Relaxed structures from a DFT study of Al(hfac)(CH3) adsorbed on Al/Cu-terminated η2-CuAl(001) (axes b < c < a)

They can include metastable forms and reference structures, such as a clean host or a free molecule. Learned potentials proposed many of the starting structures, and made any amorphous part.

A slab (Al73C6Cu66F6H4O2), relaxed in rev-vdW-DF2 with the first 96 atoms held:
157
Lattice="12.7364 0 0 -3.9308 11.6078 0 0 0 30" pbc="T T F"
Al 2.988 1.012 6
Al 9.356 1.012 6
Cu 0.957 2.48 6.026
Cu 7.325 2.48 6.026
Al 1.677 4.881 6
Al 8.045 4.881 6
Cu -0.354 6.35 6.026
Cu 6.015 6.35 6.026
Al 0.367 8.75 6
Al 6.735 8.75 6
Cu -1.664 10.219 6.026
Cu 4.704 10.219 6.026
Al 0.236 0.08 6.053
Al 6.604 0.08 6.053
Al -1.074 3.949 6.053
Al 5.294 3.949 6.053
Al -2.385 7.819 6.053
Al 3.984 7.819 6.053
Cu 3.058 3.192 7.314
Cu 9.426 3.192 7.314
Cu 1.748 7.061 7.314
Cu 8.116 7.061 7.314
Cu 0.438 10.931 7.314
Cu 6.806 10.931 7.314
Cu 5.284 1.789 7.399
Cu 11.652 1.789 7.399
Cu 3.973 5.659 7.399
Cu 10.341 5.659 7.399
Cu 2.663 9.528 7.399
Cu 9.031 9.528 7.399
Al 0.909 2.464 8.638
Al 7.277 2.464 8.638
Al -0.401 6.334 8.638
Al 5.967 6.334 8.638
Al -1.711 10.203 8.638
Al 4.657 10.203 8.638
Al 3.487 1.181 8.86
Al 9.855 1.181 8.86
Al 2.177 5.05 8.86
Al 8.545 5.05 8.86
Al 0.866 8.919 8.86
Al 7.235 8.919 8.86
Al 4.754 3.767 9.083
Al 11.123 3.767 9.083
Al 3.444 7.636 9.083
Al 9.812 7.636 9.083
Al 2.134 11.505 9.083
Al 8.502 11.505 9.083
Cu 1.69 0.572 10.321
Cu 8.059 0.572 10.321
Cu 0.38 4.442 10.321
Cu 6.748 4.442 10.321
Cu -0.93 8.311 10.321
Cu 5.438 8.311 10.321
Cu 2.605 3.039 10.406
Cu 8.974 3.039 10.406
Cu 1.295 6.908 10.406
Cu 7.663 6.908 10.406
Cu -0.015 10.777 10.406
Cu 6.353 10.777 10.406
Al 3.986 1.35 11.72
Al 10.354 1.35 11.72
Al 0.37 2.282 11.668
Al 6.738 2.282 11.668
Cu 4.707 3.75 11.694
Cu 11.075 3.75 11.694
Al 2.676 5.219 11.72
Al 9.044 5.219 11.72
Al -0.941 6.151 11.668
Al 5.427 6.151 11.668
Cu 3.397 7.62 11.694
Cu 9.765 7.62 11.694
Al 1.366 9.088 11.72
Al 7.734 9.088 11.72
Al -2.251 10.02 11.668
Al 4.117 10.02 11.668
Cu 2.086 11.489 11.694
Cu 8.455 11.489 11.694
Cu 1.75 0.593 12.982
Cu 8.119 0.593 12.982
Cu 0.44 4.462 12.982
Cu 6.808 4.462 12.982
Cu -0.87 8.331 12.982
Cu 5.498 8.331 12.982
Cu 2.666 3.059 13.067
Cu 9.034 3.059 13.067
Cu 1.355 6.928 13.067
Cu 7.723 6.928 13.067
Cu 0.045 10.798 13.067
Cu 6.413 10.798 13.067
Al 4.659 3.734 14.305
Al 11.028 3.734 14.305
Al 3.349 7.604 14.305
Al 9.717 7.604 14.305
Al 2.039 11.473 14.305
Al 8.407 11.473 14.305
Al 0.842 2.446 14.549
Al -0.465 6.311 14.543
Al -1.766 10.183 14.541
Al 7.222 2.43 14.555
Al 5.918 6.29 14.56
Al 4.627 10.219 14.585
Al 0.822 8.894 14.718
Al 7.204 8.907 14.731
Al 3.422 1.162 14.775
Al 9.782 1.18 14.787
Al 2.131 5.037 14.78
Al 8.501 5.013 14.752
Cu 5.014 8.155 16.037
Cu 2.817 9.556 16.03
Cu 9.189 9.588 16.037
Cu 5.434 1.849 16.079
Cu 11.798 1.819 16.094
Cu 10.498 5.698 16.079
Cu 4.118 5.792 16.146
Cu 1.215 0.427 16.177
Cu 7.583 0.363 16.235
Cu -0.082 4.29 16.178
Cu 6.272 4.298 16.175
Cu -1.428 8.14 16.168
Al 10.335 3.469 17.136
Al 1.365 11.239 17.128
Al 4.012 3.546 17.173
Cu 8.384 4.985 17.248
Al 9.018 7.366 17.153
Cu 0.678 8.885 17.176
Cu 7.106 8.864 17.215
Al 7.697 11.203 17.176
Cu 9.668 1.039 17.313
Cu 3.329 1.146 17.289
Al 1.354 2.646 17.315
Al 7.689 2.591 17.322
Cu 2.043 5.059 17.297
Al 0.098 6.517 17.272
Al -1.303 10.355 17.306
Al 6.335 6.451 17.459
Al 2.795 7.543 17.522
Al 4.921 10.17 17.555
O 4.636 9.182 19.194
O 5.951 6.712 19.308
C 3.479 8.322 19.425
Al 6.387 8.556 19.473
F 2.295 10.395 19.713
F 5.257 3.975 19.814
C 4.854 6.306 20.045
C 3.743 7.056 20.138
C 2.511 9.156 20.25
F 1.303 8.55 20.378
C 5.037 4.988 20.729
H 2.918 6.664 20.736
C 7.113 8.937 21.242
H 8.093 8.457 21.385
H 7.243 10.019 21.399
F 3.96 4.632 21.456
F 6.12 4.983 21.542
F 2.969 9.386 21.512
H 6.435 8.565 22.027

A slab (Al73C6Cu66F6H4O2), relaxed in rev-vdW-DF2 with the first 96 atoms held:
157
Lattice="12.7364 0 0 -3.9308 11.6078 0 0 0 30" pbc="T T F"
Al 2.988 1.012 6
Al 9.356 1.012 6
Cu 0.957 2.48 6.026
Cu 7.325 2.48 6.026
Al 1.677 4.881 6
Al 8.045 4.881 6
Cu -0.354 6.35 6.026
Cu 6.015 6.35 6.026
Al 0.367 8.75 6
Al 6.735 8.75 6
Cu -1.664 10.219 6.026
Cu 4.704 10.219 6.026
Al 0.236 0.08 6.053
Al 6.604 0.08 6.053
Al -1.074 3.949 6.053
Al 5.294 3.949 6.053
Al -2.385 7.819 6.053
Al 3.984 7.819 6.053
Cu 3.058 3.192 7.314
Cu 9.426 3.192 7.314
Cu 1.748 7.061 7.314
Cu 8.116 7.061 7.314
Cu 0.438 10.931 7.314
Cu 6.806 10.931 7.314
Cu 5.284 1.789 7.399
Cu 11.652 1.789 7.399
Cu 3.973 5.659 7.399
Cu 10.341 5.659 7.399
Cu 2.663 9.528 7.399
Cu 9.031 9.528 7.399
Al 0.909 2.464 8.638
Al 7.277 2.464 8.638
Al -0.401 6.334 8.638
Al 5.967 6.334 8.638
Al -1.711 10.203 8.638
Al 4.657 10.203 8.638
Al 3.487 1.181 8.86
Al 9.855 1.181 8.86
Al 2.177 5.05 8.86
Al 8.545 5.05 8.86
Al 0.866 8.919 8.86
Al 7.235 8.919 8.86
Al 4.754 3.767 9.083
Al 11.123 3.767 9.083
Al 3.444 7.636 9.083
Al 9.812 7.636 9.083
Al 2.134 11.505 9.083
Al 8.502 11.505 9.083
Cu 1.69 0.572 10.321
Cu 8.059 0.572 10.321
Cu 0.38 4.442 10.321
Cu 6.748 4.442 10.321
Cu -0.93 8.311 10.321
Cu 5.438 8.311 10.321
Cu 2.605 3.039 10.406
Cu 8.974 3.039 10.406
Cu 1.295 6.908 10.406
Cu 7.663 6.908 10.406
Cu -0.015 10.777 10.406
Cu 6.353 10.777 10.406
Al 3.986 1.35 11.72
Al 10.354 1.35 11.72
Al 0.37 2.282 11.668
Al 6.738 2.282 11.668
Cu 4.707 3.75 11.694
Cu 11.075 3.75 11.694
Al 2.676 5.219 11.72
Al 9.044 5.219 11.72
Al -0.941 6.151 11.668
Al 5.427 6.151 11.668
Cu 3.397 7.62 11.694
Cu 9.765 7.62 11.694
Al 1.366 9.088 11.72
Al 7.734 9.088 11.72
Al -2.251 10.02 11.668
Al 4.117 10.02 11.668
Cu 2.086 11.489 11.694
Cu 8.455 11.489 11.694
Cu 1.75 0.593 12.982
Cu 8.119 0.593 12.982
Cu 0.44 4.462 12.982
Cu 6.808 4.462 12.982
Cu -0.87 8.331 12.982
Cu 5.498 8.331 12.982
Cu 2.666 3.059 13.067
Cu 9.034 3.059 13.067
Cu 1.355 6.928 13.067
Cu 7.723 6.928 13.067
Cu 0.045 10.798 13.067
Cu 6.413 10.798 13.067
Al 4.659 3.734 14.305
Al 11.028 3.734 14.305
Al 3.349 7.604 14.305
Al 9.717 7.604 14.305
Al 2.039 11.473 14.305
Al 8.407 11.473 14.305
Al 0.857 2.437 14.54
Al -0.464 6.313 14.547
Al -1.781 10.181 14.547
Al 7.213 2.467 14.56
Al 5.903 6.324 14.555
Al 4.642 10.171 14.584
Al 9.827 1.173 14.733
Al 8.488 5.051 14.749
Al 0.815 8.911 14.719
Al 3.444 1.158 14.78
Al 2.112 5.032 14.774
Al 7.173 8.875 14.789
Cu 7.63 0.437 16.038
Cu 11.821 1.84 16.042
Cu 2.801 9.599 16.03
Cu 5.481 1.77 16.146
Cu 4.13 5.702 16.08
Cu 10.491 5.707 16.077
Cu 9.158 9.598 16.092
Cu 1.237 0.403 16.179
Cu -0.084 4.268 16.176
Cu 6.283 4.263 16.175
Cu -1.435 8.146 16.169
Cu 4.932 8.187 16.235
Al 2.67 7.377 17.125
Al 8.997 7.39 17.13
Cu 9.723 1.143 17.216
Al 4.033 3.486 17.174
Al 10.333 3.493 17.158
Cu 8.377 4.999 17.245
Cu 0.694 8.833 17.177
Al 7.685 11.257 17.177
Cu 3.389 1.09 17.297
Al 1.374 2.587 17.308
Cu 2.031 4.978 17.288
Al 0.018 6.462 17.309
Al 6.37 6.481 17.322
Cu 6.996 8.919 17.316
Al -1.206 10.358 17.278
Al 7.641 2.59 17.457
Al 1.563 11.184 17.523
Al 4.85 10.387 17.558
O 4.023 11 19.196
O 7.493 2.151 19.305
C 2.582 10.978 19.426
Al 8.963 0.954 19.474
F 2.905 8.613 19.713
F 5.279 3.902 19.814
C 6.377 1.806 20.045
C 5.953 0.535 20.14
C 2.323 9.726 20.251
F 0.995 9.473 20.38
H 5.06 0.342 20.738
C 5.723 2.964 20.729
C 9.77 1.09 21.243
H 10.494 0.28 21.417
H 10.3 2.046 21.372
F 4.651 2.593 21.457
F 6.58 3.626 21.541
F 2.828 9.822 21.513
H 8.999 1.023 22.028

A slab (Al73C6Cu66F6H4O2), relaxed in rev-vdW-DF2 with the first 96 atoms held:
157
Lattice="12.7364 0 0 -3.9308 11.6078 0 0 0 30" pbc="T T F"
Al 2.988 1.012 6
Al 9.356 1.012 6
Cu 0.957 2.48 6.026
Cu 7.325 2.48 6.026
Al 1.677 4.881 6
Al 8.045 4.881 6
Cu -0.354 6.35 6.026
Cu 6.015 6.35 6.026
Al 0.367 8.75 6
Al 6.735 8.75 6
Cu -1.664 10.219 6.026
Cu 4.704 10.219 6.026
Al 0.236 0.08 6.053
Al 6.604 0.08 6.053
Al -1.074 3.949 6.053
Al 5.294 3.949 6.053
Al -2.385 7.819 6.053
Al 3.984 7.819 6.053
Cu 3.058 3.192 7.314
Cu 9.426 3.192 7.314
Cu 1.748 7.061 7.314
Cu 8.116 7.061 7.314
Cu 0.438 10.931 7.314
Cu 6.806 10.931 7.314
Cu 5.284 1.789 7.399
Cu 11.652 1.789 7.399
Cu 3.973 5.659 7.399
Cu 10.341 5.659 7.399
Cu 2.663 9.528 7.399
Cu 9.031 9.528 7.399
Al 0.909 2.464 8.638
Al 7.277 2.464 8.638
Al -0.401 6.334 8.638
Al 5.967 6.334 8.638
Al -1.711 10.203 8.638
Al 4.657 10.203 8.638
Al 3.487 1.181 8.86
Al 9.855 1.181 8.86
Al 2.177 5.05 8.86
Al 8.545 5.05 8.86
Al 0.866 8.919 8.86
Al 7.235 8.919 8.86
Al 4.754 3.767 9.083
Al 11.123 3.767 9.083
Al 3.444 7.636 9.083
Al 9.812 7.636 9.083
Al 2.134 11.505 9.083
Al 8.502 11.505 9.083
Cu 1.69 0.572 10.321
Cu 8.059 0.572 10.321
Cu 0.38 4.442 10.321
Cu 6.748 4.442 10.321
Cu -0.93 8.311 10.321
Cu 5.438 8.311 10.321
Cu 2.605 3.039 10.406
Cu 8.974 3.039 10.406
Cu 1.295 6.908 10.406
Cu 7.663 6.908 10.406
Cu -0.015 10.777 10.406
Cu 6.353 10.777 10.406
Al 3.986 1.35 11.72
Al 10.354 1.35 11.72
Al 0.37 2.282 11.668
Al 6.738 2.282 11.668
Cu 4.707 3.75 11.694
Cu 11.075 3.75 11.694
Al 2.676 5.219 11.72
Al 9.044 5.219 11.72
Al -0.941 6.151 11.668
Al 5.427 6.151 11.668
Cu 3.397 7.62 11.694
Cu 9.765 7.62 11.694
Al 1.366 9.088 11.72
Al 7.734 9.088 11.72
Al -2.251 10.02 11.668
Al 4.117 10.02 11.668
Cu 2.086 11.489 11.694
Cu 8.455 11.489 11.694
Cu 1.75 0.593 12.982
Cu 8.119 0.593 12.982
Cu 0.44 4.462 12.982
Cu 6.808 4.462 12.982
Cu -0.87 8.331 12.982
Cu 5.498 8.331 12.982
Cu 2.666 3.059 13.067
Cu 9.034 3.059 13.067
Cu 1.355 6.928 13.067
Cu 7.723 6.928 13.067
Cu 0.045 10.798 13.067
Cu 6.413 10.798 13.067
Al 4.659 3.734 14.305
Al 11.028 3.734 14.305
Al 3.349 7.604 14.305
Al 9.717 7.604 14.305
Al 2.039 11.473 14.305
Al 8.407 11.473 14.305
Al 7.214 2.441 14.543
Al 5.912 6.314 14.541
Al 4.589 10.184 14.549
Al 0.86 2.421 14.56
Al -0.431 6.35 14.585
Al -1.766 10.169 14.555
Al 2.146 5.038 14.732
Al 8.501 5.025 14.718
Al 3.443 1.143 14.752
Al 9.809 1.167 14.78
Al 0.793 8.919 14.787
Al 7.169 8.9 14.775
Cu -0.043 4.285 16.037
Cu 4.131 5.719 16.037
Cu 10.495 5.686 16.03
Cu 5.44 1.829 16.079
Cu 11.797 1.923 16.146
Cu 2.809 9.558 16.094
Cu 9.182 9.588 16.079
Cu 1.214 0.429 16.175
Cu 7.596 0.42 16.178
Cu 6.251 4.27 16.168
Cu -1.406 8.101 16.235
Cu 4.963 8.166 16.177
Al 9.044 7.37 17.128
Al 1.347 11.207 17.136
Cu 3.326 1.115 17.248
Al 3.961 3.497 17.153
Cu 2.048 4.995 17.215
Cu 8.357 5.015 17.176
Al 2.64 7.333 17.176
Al 7.76 11.285 17.173
Cu 9.722 1.19 17.298
Al 7.776 2.647 17.272
Al 6.376 6.486 17.306
Cu 0.679 8.777 17.313
Cu 7.077 8.885 17.289
Al -1.3 10.33 17.322
Al 5.102 10.384 17.315
Al 1.278 2.582 17.458
Al 10.474 3.672 17.522
Al -0.137 6.301 17.556
O -0.422 5.312 19.194
O 0.895 2.843 19.307
C 11.158 4.45 19.425
Al 1.33 4.687 19.474
F 9.972 6.522 19.715
F 0.209 0.106 19.824
C -0.2 2.437 20.047
C 11.425 3.186 20.14
C 10.19 5.284 20.251
F 8.983 4.675 20.38
C -0.012 1.122 20.735
H 10.601 2.794 20.74
C 2.052 5.068 21.244
H 3.037 4.598 21.386
H 2.171 6.15 21.404
F 11.649 0.765 21.465
F 1.072 1.124 21.547
F 10.649 5.514 21.513
H 1.378 4.686 22.026

A slab (Al73C6Cu66F6H4O2), relaxed in rev-vdW-DF2 with the first 96 atoms held:
157
Lattice="12.7364 0 0 -3.9308 11.6078 0 0 0 30" pbc="T T F"
Al 2.988 1.012 6
Al 9.356 1.012 6
Cu 0.957 2.48 6.026
Cu 7.325 2.48 6.026
Al 1.677 4.881 6
Al 8.045 4.881 6
Cu -0.354 6.35 6.026
Cu 6.015 6.35 6.026
Al 0.367 8.75 6
Al 6.735 8.75 6
Cu -1.664 10.219 6.026
Cu 4.704 10.219 6.026
Al 0.236 0.08 6.053
Al 6.604 0.08 6.053
Al -1.074 3.949 6.053
Al 5.294 3.949 6.053
Al -2.385 7.819 6.053
Al 3.984 7.819 6.053
Cu 3.058 3.192 7.314
Cu 9.426 3.192 7.314
Cu 1.748 7.061 7.314
Cu 8.116 7.061 7.314
Cu 0.438 10.931 7.314
Cu 6.806 10.931 7.314
Cu 5.284 1.789 7.399
Cu 11.652 1.789 7.399
Cu 3.973 5.659 7.399
Cu 10.341 5.659 7.399
Cu 2.663 9.528 7.399
Cu 9.031 9.528 7.399
Al 0.909 2.464 8.638
Al 7.277 2.464 8.638
Al -0.401 6.334 8.638
Al 5.967 6.334 8.638
Al -1.711 10.203 8.638
Al 4.657 10.203 8.638
Al 3.487 1.181 8.86
Al 9.855 1.181 8.86
Al 2.177 5.05 8.86
Al 8.545 5.05 8.86
Al 0.866 8.919 8.86
Al 7.235 8.919 8.86
Al 4.754 3.767 9.083
Al 11.123 3.767 9.083
Al 3.444 7.636 9.083
Al 9.812 7.636 9.083
Al 2.134 11.505 9.083
Al 8.502 11.505 9.083
Cu 1.69 0.572 10.321
Cu 8.059 0.572 10.321
Cu 0.38 4.442 10.321
Cu 6.748 4.442 10.321
Cu -0.93 8.311 10.321
Cu 5.438 8.311 10.321
Cu 2.605 3.039 10.406
Cu 8.974 3.039 10.406
Cu 1.295 6.908 10.406
Cu 7.663 6.908 10.406
Cu -0.015 10.777 10.406
Cu 6.353 10.777 10.406
Al 3.986 1.35 11.72
Al 10.354 1.35 11.72
Al 0.37 2.282 11.668
Al 6.738 2.282 11.668
Cu 4.707 3.75 11.694
Cu 11.075 3.75 11.694
Al 2.676 5.219 11.72
Al 9.044 5.219 11.72
Al -0.941 6.151 11.668
Al 5.427 6.151 11.668
Cu 3.397 7.62 11.694
Cu 9.765 7.62 11.694
Al 1.366 9.088 11.72
Al 7.734 9.088 11.72
Al -2.251 10.02 11.668
Al 4.117 10.02 11.668
Cu 2.086 11.489 11.694
Cu 8.455 11.489 11.694
Cu 1.75 0.593 12.982
Cu 8.119 0.593 12.982
Cu 0.44 4.462 12.982
Cu 6.808 4.462 12.982
Cu -0.87 8.331 12.982
Cu 5.498 8.331 12.982
Cu 2.666 3.059 13.067
Cu 9.034 3.059 13.067
Cu 1.355 6.928 13.067
Cu 7.723 6.928 13.067
Cu 0.045 10.798 13.067
Cu 6.413 10.798 13.067
Al 4.659 3.734 14.305
Al 11.028 3.734 14.305
Al 3.349 7.604 14.305
Al 9.717 7.604 14.305
Al 2.039 11.473 14.305
Al 8.407 11.473 14.305
Al 0.852 2.448 14.527
Al 7.218 2.452 14.521
Al 5.908 6.311 14.541
Al -1.762 10.177 14.545
Al 4.587 10.154 14.519
Al -0.459 6.323 14.562
Al 3.444 1.159 14.722
Al 9.85 1.155 14.703
Al 2.131 5.033 14.749
Al 8.469 5.05 14.828
Al 0.818 8.905 14.804
Al 7.177 8.911 14.77
Cu 7.657 0.409 16.023
Cu 5.433 1.853 16.003
Cu 1.252 0.414 16.148
Cu 11.845 1.852 16.065
Cu 6.307 4.255 16.111
Cu 4.148 5.7 16.087
Cu 10.481 5.703 16.107
Cu 9.201 9.559 16.069
Cu 2.815 9.661 16.143
Cu -0.096 4.304 16.188
Cu -1.374 8.178 16.211
Cu 4.979 8.159 16.152
Cu 9.779 1.09 17.171
Cu 3.377 1.175 17.203
Al 1.426 2.65 17.233
Al 10.348 3.487 17.184
Cu 2.037 5.037 17.236
Al 9.045 7.344 17.176
Al 2.724 7.419 17.163
Al 7.801 11.236 17.165
Al 7.736 2.442 17.322
Al 0.065 6.533 17.317
Al 6.381 6.47 17.312
Cu 7.095 8.853 17.284
Cu 0.776 8.972 17.348
Al -1.154 10.429 17.273
Al 5.11 10.357 17.262
Al 4.12 3.568 17.381
Cu 8.31 4.907 17.443
Al 1.648 11.508 17.6
O 7.026 2.185 19.015
O 4.832 3.705 19.159
Al 6.706 4.024 19.329
C 6.208 1.034 19.397
F 4.284 11.385 19.845
C 4.403 2.684 20.01
C 4.986 1.475 20.098
F 2.226 3.64 20.253
C 7.032 0.203 20.374
H 4.537 0.761 20.791
F 2.409 10.703 20.751
C 3.287 3.113 20.928
C 7.074 4.681 21.129
H 8.157 4.778 21.294
H 6.621 5.672 21.288
F 7.36 0.877 21.511
F 2.821 2.087 21.672
F 3.713 4.085 21.777
H 6.671 3.995 21.89
